SrCo2GeP (space group I4mm), substitutional zinc impurity at the germanium site, 1/5 substitution
functional: DFT-r2SCAN
a-axis length: 3.810 angstrom
length of lattice vector c: 11.67 angstrom
average bond length at the dopant site (4 nearest neighbors): 2.386 angstrom
change in average atomic volume: -1.201 %

HfTiGe2O8 (space group Pmmm), S substituting for O (next to 1 Ge and 2 Ti), 6.25% S
functional: DFT-HSE06
a-axis length: 3.001 angstrom
lattice parameter b: 6.683 angstrom
length of lattice vector c: 6.526 angstrom
average bond length at the dopant site (3 nearest neighbors): 2.225 angstrom
change in average atomic volume: 4.900 %

TiNb5C2N4 (space group P1)
functional: DFT-r2SCAN
a-axis length: 3.116 angstrom
lattice parameter b: 6.245 angstrom
length of lattice vector c: 6.993 angstrom

Sr3Nb4O12 (space group Im-3), Hf substituting for Nb, 1 in 8
functional: DFT-r2SCAN
a-axis length: 8.006 angstrom
average bond length at the dopant site (6 nearest neighbors): 2.071 angstrom
change in average atomic volume: 0.462 %

Y6ZrO12 (space group R-3)
functional: DFT-r2SCAN
a-axis length: 9.885 angstrom
length of lattice vector c: 9.297 angstrom

MgB7 (space group C2/m), substitutional antimony impurity at the magnesium site (12-fold site), 1/8 substitution
functional: DFT-r2SCAN
a-axis length: 10.07 angstrom
lattice parameter b: 10.60 angstrom
length of lattice vector c: 5.995 angstrom
average bond length at the dopant site (12 nearest neighbors): 2.422 angstrom
change in average atomic volume: 2.414 %

YbPdTl (space group P31m), Zn substituting for Tl, 1 in 9
functional: DFT-r2SCAN
a-axis length: 7.692 angstrom
length of lattice vector c: 3.869 angstrom
average bond length at the dopant site (4 nearest neighbors): 2.694 angstrom
change in average atomic volume: -1.417 %

Ag2BiSbSe4 (space group Imma)
functional: DFT-r2SCAN
a-axis length: 8.200 angstrom
lattice parameter b: 8.252 angstrom
length of lattice vector c: 11.55 angstrom

Ba2HoTaO6 (space group I4/m)
functional: DFT-PBEsol
a-axis length: 5.912 angstrom
length of lattice vector c: 8.439 angstrom
theoretical density: 8.067 g/cm^3
mean nearest-neighbor separation: 2.175 angstrom
minimum distance between any two atoms: 1.994 angstrom

Nb2Fe3Si (space group P63/mmc)
functional: DFT-PBEsol
remark: doubtful
a-axis length: 4.776 angstrom
length of lattice vector c: 7.758 angstrom

4H-SnS2 (space group P63mc), substitutional selenium impurity at the tin site, Se doping level: 25%
functional: HSE06+D3
a-axis length: 3.620 angstrom
length of lattice vector c: 12.16 angstrom
average bond length at the dopant site (6 nearest neighbors): 2.511 angstrom
change in average atomic volume: -1.594 %

Ru5Rh7 (space group P2/m), substitutional palladium impurity at the rhodium site (next to 5 Rh and 7 Ru), 1/14 substitution
functional: DFT-r2SCAN
a-axis length: 5.368 angstrom
lattice parameter b: 3.789 angstrom
length of lattice vector c: 8.499 angstrom
average bond length at the dopant site (12 nearest neighbors): 2.708 angstrom
change in average atomic volume: 0.322 %

Ba2Ru3O10 (space group C2/m)
functional: DFT-r2SCAN
a-axis length: 11.76 angstrom
lattice parameter b: 5.589 angstrom
length of lattice vector c: 6.595 angstrom
theoretical density: 5.803 g/cm^3
mean nearest-neighbor separation: 2.015 angstrom
cell angle beta (conventional cell): 103.1 °

Ag5Cu2 (space group R-3m)
functional: DFT-r2SCAN
a-axis length: 2.843 angstrom
length of lattice vector c: 47.23 angstrom

Y2Sc3AlN6 (space group C2), substitutional magnesium impurity at the scandium site (site 2 of 3), 1/12 substitution
functional: DFT-r2SCAN
a-axis length: 5.640 angstrom
lattice parameter b: 9.734 angstrom
length of lattice vector c: 5.626 angstrom
average bond length at the dopant site (6 nearest neighbors): 2.371 angstrom
change in average atomic volume: 0.160 %

LaPdAl11 (space group P-1)
functional: DFT-r2SCAN
a-axis length: 5.227 angstrom
lattice parameter b: 6.886 angstrom
length of lattice vector c: 7.213 angstrom

VInSbF6 (space group P3)
functional: r2SCAN+rVV10
a-axis length: 5.842 angstrom
length of lattice vector c: 4.901 angstrom

In7NP3As3 (space group Imm2), Ti substituting for In (site 7 of 7), 1 in 14
functional: DFT-r2SCAN
a-axis length: 4.146 angstrom
lattice parameter b: 4.147 angstrom
length of lattice vector c: 40.54 angstrom
average bond length at the dopant site (4 nearest neighbors): 2.436 angstrom
change in average atomic volume: -0.793 %

Hg2SeTe (space group P-4m2)
functional: DFT-r2SCAN
a-axis length: 4.527 angstrom
length of lattice vector c: 12.67 angstrom

Ti3AgAl4 (space group P2/m), substitutional tungsten impurity at the titanium site (next to 8 Al and 4 Ti), W doping level: 16.7%
functional: DFT-r2SCAN
a-axis length: 4.917 angstrom
lattice parameter b: 2.818 angstrom
length of lattice vector c: 9.381 angstrom
average bond length at the dopant site (12 nearest neighbors): 2.807 angstrom
change in average atomic volume: -1.110 %

M-type GdTaO4, substitutional rhenium impurity at the tantalum site, Re doping level: 25%
functional: DFT-PBEsol
a-axis length: 6.959 angstrom
lattice parameter b: 11.01 angstrom
length of lattice vector c: 5.052 angstrom
change in average atomic volume: -0.369 %

Y3SnTe2 (space group Immm)
functional: DFT-r2SCAN
a-axis length: 4.396 angstrom
lattice parameter b: 6.180 angstrom
length of lattice vector c: 13.19 angstrom

MgLaY (space group I4mm), substitutional calcium impurity at the magnesium site, 1/9 substitution
functional: DFT-r2SCAN
a-axis length: 3.869 angstrom
length of lattice vector c: 12.93 angstrom
average bond length at the dopant site (12 nearest neighbors): 3.669 angstrom
change in average atomic volume: 1.648 %

monoclinic YNbO4, substitutional strontium impurity at the yttrium site, 1/8 substitution
functional: DFT-r2SCAN
a-axis length: 7.152 angstrom
lattice parameter b: 11.06 angstrom
length of lattice vector c: 5.116 angstrom
average bond length at the dopant site (8 nearest neighbors): 2.503 angstrom
change in average atomic volume: 1.771 %